| crystal | symmetry | case | functional | Seebeck coefficient at 900 K (doping 1e+18 per cm³) [μV/K] | Seebeck coefficient at 900 K (doping 1e+19 per cm³) [μV/K] | Seebeck coefficient at 900 K (doping 1e+20 per cm³) [μV/K] | Seebeck coefficient at 900 K (doping 1e+21 per cm³) [μV/K] |
|---|---|---|---|---|---|---|---|
| YWN3 | R3c | electrons | r²SCAN with spin–orbit coupling | -729 | -530 | -333 | -146 |
| Ge2Ta2O7 | Cmc21 | holes | r²SCAN with spin–orbit coupling | 749 | 551 | 355 | 177 |